DFT results

r2SCAN predicts that substitutional Ni on the Al site in rhombohedral perovskite lanthanum aluminate (spin magnetic moments of 0 and 1 μB in charge states +1 and 0, respectively) (remark: such energies were too low in their lab check) has a photon energy of vertical emission on electron capture at charge +1, if radiative of 2.28 eV, a vertical optical ionization energy, electron to the conduction band, initial charge state 0 of 4.25 eV, a vertical emission energy for radiative hole capture at charge state 0 of 0.14 eV and an optical ionization energy (vertical) for hole detrapping from charge +1 of 2.11 eV.
r2SCAN+rVV10 gives the band of the symmetric N-C stretch of CH3 bonded to N (4 modes per cell) at the reacting site after the step Ti(NMe2)4 → Ti(NMe2)3* + NMe2* on clean Ir(111) (simulation cell of 1.0 nm²) (remark: such values missed their lab check in r2SCAN+rVV10; the product may have lower forms) a harmonic vibrational frequency of the band's lowest mode of 911 cm^-1 and a harmonic vibrational frequency of the band's highest mode of 953 cm^-1.
TASK on r2SCAN geometries gives Zn2SnO4 (P4122) with W/(W+Zn) = 3.12% (7.7×10²⁰ cm⁻³) (r2SCAN cell dimensions of the dopant-free crystal, periodic neutral dopants on 6-coordinate sites with O ligands, local point group 2, spin-orbit effects excluded) (remark: not checked against measurements) a calculated average energy above Ev of the dopant-induced gap band in the majority-spin channel of 2.57 eV, a calculated bottom of the majority-spin impurity band in the band gap, measured from the valence band maximum of 2.35 eV, a calculated E_top − E_VBM of the majority-spin in-gap impurity band of 2.71 eV, an occupancy of the majority-spin in-gap impurity band of 100 %, a degree of localisation on W of the majority-spin impurity band in the gap of 78 % and a total projected weight on W's neighbors of the in-gap impurity states in the majority spin channel of 13 %.
LDA on r2SCAN+rVV10 geometries gives an unsupported 5-cation-layer Hf0.5Zr0.5O2 (101) slab cleaved from the tetragonal P42/nmc phase (indices based on a 3.6 × 3.6 × 5.2 Å unit cell, layered Hf/Zr ordering, 4 adsorbed H2O per face, 45 Å² surface cell) (remark: the same calculation in r2SCAN+rVV10 missed its lab check; the bare film is only metastable; it may have no barrier to the lower form; only metastable) a total-energy change on adsorption per H2O added to the pristine slab (negative if stabilizing) of -1.480 eV.
PBEsol on HSE06 geometries predicts that C on O's site next to Sr on Hf's site in monoclinic HfO2 (space group P21/c) (charge -1, spin 1/2, on the O site with 3 Hf at a mean 2.08 Å, about C1 symmetry, nucleus: Sr with 6 O at 2.27 to 2.48 Å, part of the defect, 2.86 Å from the atom with the most spin) (remark: the isotropic part lacks core polarization) has an isotropic hyperfine interaction constant A_iso for ⁸⁷Sr of 1.41 MHz and an axial part (A∥ − A_iso)/2 of the ⁸⁷Sr hyperfine interaction of -0.26 MHz.
rev-vdW-DF2 predicts that CHCHC on Al/Cu-terminated θ-CuAl2(101) has a closest C(ads)–Al(surf) contact of 1.96 Å, a closest C(ads)–Cu(surf) contact of 2.18 Å, a r_max(C–C), adsorbate-internal bonds of 1.46 Å and a d(C–H) in the adsorbate of 1.10 Å.
RPBE//r2SCAN+rVV10 predicts that the reaction Ga-O-H* + SiH3(NiPr2) → Ga-O-SiH3* + HNiPr2 (next cycle's ligand exchange; following O-H* + GaMe3 → O-GaMe2* + CH4 and then O-GaMe2* + H2O → O-GaMe(OH)* + CH4 and then O-GaMe(OH)* + H2O → O-Ga(OH)2* + CH4; the grafted Ga is bonded to one O and one OH of the surface) on α-cristobalite SiO2(101) with a single-silanol density of 4.9 nm⁻² (simulation cell of area 1.63 nm²) (remark: r2SCAN+rVV10 missed its lab check on barriers; a barrierless path may exist; the reference surface relaxed to a lower form; the starting fragment isn't quite the equation's) has a forward barrier relative to an intermediate of 0.49 eV, a ΔETS (vs. separated reactants) of 0.62 eV, a back-reaction barrier from the surface-bound products of 0.89 eV and an effective activation barrier E_eff (maximum height of any state above any preceding state, desorption included) of 0.62 eV.
PW6B95-D3(BJ)//ωB97X-D3(BJ) predicts that gas-phase Ir(acac)(CO)2 + PH3 → Ir(PH2)(CO)2 + Hacac (Hacac: acetylacetone (enol), acac: acetylacetonate) (remark: the same calculation in ωB97M-V missed its lab check on transition metals' reaction enthalpies) has an enthalpy change from reactants to products at 298 K of 135.9 kJ/mol.
PBEsol on r2SCAN geometries gives substitutional Mn on the Zr site in cubic zirconium carbide (space group Fm-3m) (chemical potentials bounded by the elemental phases or spontaneous vacancy formation, competing compounds not considered) (remark: not checked against measurements) a solution energy of Mn under Zr-rich conditions, relative to bulk Mn of 3.04 eV and a solution energy of Mn under C-rich conditions, relative to bulk Mn of 2.07 eV.
r2SCAN gives migration of the Ar interstitial in anatase titanium dioxide (path: the lowest for long-range travel, charge 0) (remark: a rival form or path lies close; not checked against measurements) a pressure derivative of the migration barrier, dE_m/dP of 6.6 Å^3, a slope of migration energy vs. tensile biaxial strain in the (001) plane of 35 meV/%, a min. dE_m/dε over orientations (uniaxial stress ∥ [100], tensile ε > 0) of -122 meV/% and an upper limit over orientations of the slope of hopping barrier versus tensile strain, uniaxial loading along [100] of 150 meV/%.
HSE06 predicts that antisite In on the P sublattice in indium phosphide (energetically preferred configuration in each charge state) (remark: the spin is unsure) has a transition level ε(0/-) measured from the VBM of 0.99 eV, a pressure coefficient of ε(0/-1) − EV of 3 meV/GPa and a pressure derivative of the (0/-1) level depth below the conduction-band minimum of 85 meV/GPa.
PBEsol gives layered hexagonal GaN co-doped with 8.33 cat% Mg and 8.33 cat% Zr, held flat (epitaxial constraint: wurtzite-phase (0001), biaxial strain -2%, single quasirandom configuration, Ga40Mg4Zr4N48) (remark: the same calculation in HSE06 missed its lab check) a calculated electronic band gap (counting any defect levels) of 1.72 eV.
r2SCAN ΔSCF on r2SCAN+rVV10 geometries predicts that a surface Si atom (bonded to 2 Si and Ge, and to O of the adsorbate; 0.7 Å below the adsorbate-free surface's top heavy atom) beside intact adsorbed HCOOH on p(2×2) asymmetric-dimer phase of clean Si0.5Ge0.5(100) (surface coverage 0.82 nm⁻²) (remark: one random arrangement of the alloy) has a BE(Si 2p3/2) relative to E_vac of the surface prior to adsorption (single-line experimental calibration) of 105.09 eV, a Si 2p3/2 binding energy shift relative to the substrate peak of 0.88 eV, an initial-state contribution to the Si 2p3/2 core-level shift relative to the substrate peak of 0.66 eV and a screening component of the substrate-referenced silicon 2p3/2 binding-energy shift of 0.22 eV.
B3LYP-D4/C-PCM predicts that the second transition state in the aqueous cleavage of the Si-N bond of Si(NH2)2(OH)-NH2 (a cluster model of silicon nitride) by HO2⁻ (keeping its O-O bond) (3 further explicit waters, etchant at 1 mol/L, associative path; at this point: H transfer) has a Si–N distance to the leaving group of 1.896 Å and an imaginary frequency (absolute value) of 1041 cm^-1.
r2SCAN+rVV10//rev-vdW-DF2 predicts that the reaction SiH2I2* → SiH2I* + I* on Si-terminated Mo3Si(110) precovered with 5.9 I per nm² (1.35 nm² cell) (remark: the same calculation in rev-vdW-DF2 missed its lab check on clean surfaces' barriers; any barrier to entering the layer is left out; only an estimate, as no saddle converged) has a saddle-point energy with respect to the gaseous reactant of 1.50 eV.
LAK on r2SCAN geometries predicts that an O atom (bonded to 4 In; 3.78 Å from the defect) at interstitial H (charge -1; as a hydroxyl; nearest metals In at 2.5 Å, In at 2.6 Å, In at 2.7 Å, In at 2.8 Å and In at 2.9 Å) in amorphous In2O3 (remark: such values missed their lab check; a learned potential made the glass; it may ionize in a larger cell; metals trap two of the electrons, and in HSE06 such forms are almost never as stable as charge +1; includes a lasting rearrangement of the glass) has a C_Q (e²qQ/h) of ¹⁷O of 3.04 MHz.
optB88-vdW//rev-vdW-DF2 predicts that C2* → 2 C* on the Al-terminated NiAl(100) surface (remark: not checked against measurements) has a reaction energy with each species adsorbed separately of -1.09 eV.
HSE06 ΔSCF on r2SCAN geometries gives a N monovacancy next to substitutional Be on the B site in h-boron nitride (space group P63/mmc) (at the measured lattice, charge -2, atom: Be with 2 N at 1.60 Å and 2 B at 2.10 Å, part of the defect) (remark: such values missed their lab check, which had only other elements) a Be 1s core-level shift with respect to Be_B in the -1 charge state of 0.17 eV.
r2SCAN gives interstitial hydrogen in amorphous gallium tin oxide (Ga:Sn = 1:1) (q = -1, H–Ga = 1.57 Å, H–Sn = 1.98 Å, nearest O at 2.40 Å from H) (remark: a learned potential made the glass; this method's wavenumbers just missed their lab check) a highest harmonic vibrational frequency of H of 1922 cm^-1 and a QB(H) of -0.42 e.
r2SCAN+rVV10 predicts that the band of the Si-H stretch of SiH bonded to Ge and two Si (one mode per cell) at the reacting site before the step H* + H* → H2(g) (at the two atoms of one dimer (Si-H and Si-H)) on otherwise clean Si0.75Ge0.25(001)-2×1 (simulation cell of 2.4 nm²) (remark: not checked against measurements) has a surface-normal component of the infrared intensity per cell of 4.9 km/mol.
r2SCAN+rVV10 predicts that 4H-polytype SiC(000-1) with a single H on each top C atom, after it has adsorbed 6.1 H per nm² (cell area 0.98 nm²) (remark: a rebuilt layer, which a real surface needn't reach; on the hexagonally stacked one of this polytype's two terraces) has a mean QTAIM (Bader) atomic charge of added H bonded to 1 Si of -0.70 e and a d(H-Si), mean for added H bonded to 1 Si of 1.488 Å.
TASK on r2SCAN geometries predicts that Cl:CdSe in the wurtzite (P6₃mc) structure at [Cl] = 4.9×10²⁰ cm⁻³, i.e. 2.78% of the Se sites (periodic doping, neutral charge state, lattice vectors held at pristine r2SCAN+rVV10 values, SOC off) (remark: the same calculation in HSE06 missed its lab check) has an absorption-edge blueshift of the pristine host in the rigid-band approximation (RBA) at equivalent electron doping of 1.101 eV, an optical effective mass of the undoped host in the rigid-band approximation at the same electron concentration of 0.341 m_0 and an unscreened Drude plasma frequency of the pure host with equivalent rigid-band electron doping of 1.41 eV.
PBE0-D3(BJ) on r2SCAN+rVV10 geometries gives the reaction Hf-O + H2 → Hf-H + H-O of one molecule with one Hf-O bond in a-Hf2Si2O5N2 (for a single Hf–O bond of 2.11 Å chosen as representative, the attacked Hf having 4 O and 2 N nearest neighbours and the leaving O having 1 Si and 2 Hf, at 97° and 100° to the bond) (remark: a learned potential made the glass; the search may have missed a lower form) a calculated supercell band gap at Γ in the product state of 5.12 eV.
rev-vdW-DF2 predicts that the loss of one Cl atom from adsorbed MoO2Cl2 to the Mo(110) surface, leaving MoO2Cl* and Cl*, at a CH3 precoverage of 3.6 per nm² (A = 1.12 nm²) (remark: this method missed its lab check on clean surfaces' barriers) has an activation energy (Ea) relative to the adsorbed reactant state of 0.50 eV.